Computed values

additional He atom in a-WN, in one cell, at the most stable site, with nearby atoms N 2.33, N 2.40, N 2.44, W 2.45, N 2.48, N 2.60, N 2.63, N 2.64, W 2.93, W 2.98, W 3.07, W 3.07, W 3.12 Å away, without zero-point energy by r²SCAN (remark: not checked against measurements; a learned potential made the glass) -> solution energy at the most stable site per atom, relative to He gas 0.55 eV
an extra F atom in amorphous Ti47N33O20, in one cell, at the most stable site, with nearby atoms Ti 2.05, Ti 2.23, Ti 2.25 Å away, without zero-point energy by r²SCAN (remark: not checked against measurements; a cell of the glass isn't fully settled; a most stable site has a host atom moved to another place, and a lower one may have been missed; a learned potential made the glass) -> energy of solution per solute atom at the most favorable site with respect to gas-phase F2 -5.16 eV
an extra Ar atom in amorphous TiSi, in one cell, at the most stable site, with nearby atoms Ti 2.58, Ti 2.60, Si 2.81, Si 2.83, Ti 3.15, Ti 3.25 Å away, without zero-point energy by r²SCAN (remark: not checked against measurements; a site's energy may be too low, if the glass itself settled; a most stable site has a host atom moved to another place, and a lower one may have been missed; a learned potential made the glass) -> solution energy at the most stable site per atom, relative to Ar gas 3.92 eV
an extra H atom in amorphous Ti47N33O20, in one cell, at the most stable site, with nearby atoms Ti 2.00, Ti 2.00, Ti 2.02, Ti 2.40 Å away, without zero-point energy by r²SCAN (remark: not checked against measurements; a learned potential made the glass) -> energy of solution per solute atom at the most favorable site with respect to gas-phase H2 -0.66 eV
an extra O atom in amorphous Ta50N32O18, in one cell, at the most stable site, with nearby atoms Ta 2.05, Ta 2.12, Ta 2.14, Ta 2.21 Å away, without zero-point energy by r²SCAN (remark: not checked against measurements; a most stable site has a host atom moved to another place, and a lower one may have been missed; a learned potential made the glass) -> solution energy per atom at the energetically most favourable site, relative to spin-triplet O2(g) -4.06 eV
an extra Cl atom in amorphous W2N, in one cell, at the most stable site, with nearby atoms W 2.54, W 2.56, W 2.63, N 2.79, N 2.82, W 3.00, W 3.13, W 3.17 Å away, without zero-point energy by RPBE on rescaled r2SCAN geometries (remark: not checked against measurements; the glass itself settled at a site, which makes this unsure; a cell of the glass isn't fully settled; a most stable site has a host atom moved to another place, and a lower one may have been missed; a learned potential made the glass) -> energy of solution per solute atom at the most favorable site with respect to gas-phase Cl2 0.05 eV
an extra O atom in amorphous Ni50Ta50, in one cell, at the most stable site, with nearby atoms Ta 2.13, Ta 2.21, Ta 2.22, Ta 2.25, Ta 2.25, Ta 2.27 Å away, without zero-point energy by RPBE on rescaled r2SCAN geometries (remark: not checked against measurements; a learned potential made the glass) -> solution energy per atom at the energetically most favourable site, relative to spin-triplet O2(g) -3.12 eV
additional Cl atom in a-Ta50Si20N30, in one cell, at the most stable site, with nearby atoms Ta 2.48, Ta 2.48, Ta 2.55, N 2.75, N 2.78, N 2.81, Ta 2.89, Ta 3.04 Å away, without zero-point energy by RPBE on rescaled r2SCAN geometries (remark: not checked against measurements; a site's energy may be too low, if the glass itself settled; a most stable site has a host atom moved to another place, and a lower one may have been missed; a learned potential made the glass) -> energy of solution per solute atom at the most favorable site with respect to gas-phase Cl2 0.57 eV